[DFT (PBEsol)] α-cristobalite SiO2(101) with 4.9 single silanols per nm², band of the Si-O stretch of OH bonded to Si (mixed with the bend of OH bonded to Si; motion of the slab's own bonds; 8 modes per cell) at the reacting site before the step O-H* + MoCl5 → O-MoCl4* + HCl, 1.6 nm² cell (remark: not checked against measurements): IIR per cell (E ⊥ surface) = 510 km/mol
[rev-vdW-DF2] clean Si(001)-2×1, band of the rock of AsH2 bonded to Si (one mode per cell) at the reacting site after the step AsH3(g) → AsH2* + H* (at the two atoms of one dimer (bare Si and bare C)), 2.4 nm² cell (remark: not checked against measurements; the product may have lower forms): IIR per cell (E ⊥ surface) = 0.1 km/mol
[DFT (PBEsol)] (0001)-oriented β-Si₃N₄ with 6.0 NH₂ and 6.0 NH surface species per nm², band of the N-H stretch of weakly hydrogen-bonded NH bonded to Hf and Si (one mode per cell) at the reacting site before the step N-Hf(NH2)(NMe2)2* + NH3 → N-Hf(NH2)2(NMe2)* + HNMe2 (earlier: Hf(NMe2)4 binds at N-H and loses NMe2 as HNMe2, then NH3 replaces the grafted group's NMe2 with NH2, releasing HNMe2), lateral cell size 1.5 nm² (remark: not checked against measurements): IIR per cell (E ⊥ surface) = 13 km/mol
[DFT (PBEsol)] bare Ru(0001), band of the antisymmetric Ru-O stretch of O bonded to two Ru (one mode per cell) at the reacting site after the step RuO4 → RuO3* + O*, 1.0 nm² cell (remark: not checked against measurements; the product may have lower forms): IIR per cell (E ⊥ surface) = 0.9 km/mol
[r²SCAN+rVV10] clean (111) surface of iridium, band of the bend of CH bonded to two C, Ir and Ru (the 3rd highest in wavenumber of 3 such; 2 modes per cell) at the reacting site after the step Ru(EtCp)2 → C14H17Ru* + H* (Ru(EtCp)2 dissociates at a C-H bond of an ethyl's CH3), lateral cell size 1.0 nm² (remark: not checked against measurements; the product may have lower forms): IIR per cell (E ⊥ surface) = 130 km/mol
[DFT (PBEsol)] clean (110) surface of molybdenum, band of the bend of NH bonded to two Mo and N (the higher in wavenumber of 2 such; one mode per cell) at the reacting site after the step N2H4 → NHNH2* + H* (N2H4 dissociates at a bond to H), lateral cell size 1.1 nm² (remark: not checked against measurements; the product may have lower forms): IIR per cell (E ⊥ surface) = 0.0 km/mol
[r²SCAN+rVV10] hydroxylated (-111) surface of monoclinic HfO₂ with 2.3 terminal OH/nm² and 2.3 bridging OH/nm², band of the Hf-O stretch of OH bonded to Hf (one mode per cell) at the reacting site before the step O-H* + TaCl5 → O-TaCl4* + HCl, lateral cell size 1.3 nm² (remark: not checked against measurements; less sure, as it couples to atoms that were held): IIR per cell (E ⊥ surface) = 27 km/mol